First-principles data

NbAl (space group I41/amd) was studied in r²SCAN, where its mass density equals 5.888 g cm⁻³, its mean nearest-neighbour (NN) spacing equals 2.558 Å, its cell length a equals 3.670 Å, its lattice constant c equals 20.08 Å and its mean bond length at the Al site for 9-fold coordination equals 2.704 Å.
Ba₂Mg₂BiSbH₂ (space group #99) (1/1 SL) was studied in HSE, where its mass density equals 5.226 g cm⁻³, its mean nearest-neighbour (NN) spacing equals 2.795 Å, its cell length a equals 4.675 Å, its lattice constant c equals 9.537 Å, its mean bond length at the Bi site for 4-fold coordination equals 2.946 Å and its mean bond length at the Sb site for 4-fold coordination equals 2.902 Å.
Fe₂CoAl₄ (space group #139) was studied in r²SCAN (remark: doubtful: the average over energy may be far from the value at the Fermi level itself, and can even change the other way), where its electronic DOS in a window of about ±0.4 eV centered on the Fermi energy equals 0.687 states/eV per atom.
HfZrNi₂Si₂Ge₂ (space group #25) (1/1 SL) was studied in GGA-PBEsol, where its formation enthalpy equals -0.67 eV per atom.
Within r2SCAN+SOC, Rh₆FeIr (space group #187) (1/1 SL) is found to have a calculated Eg of 0.00 eV.
Within HSE, BaSr₃In₄P₄ (space group #107) is found to have an electronic DOS in a window of about ±0.4 eV centered on the Fermi energy of 0.184 states/eV per atom.
Within GGA-PBEsol, Pt₃Cu₂ (space group #166) is found to have a Debye temperature from elastic constants of 301.1 K.
Within SevenNet-0 (machine-learned potential), CaPb2Se3 (space group Immm) is found to have a formation enthalpy of -1.05 eV per atom.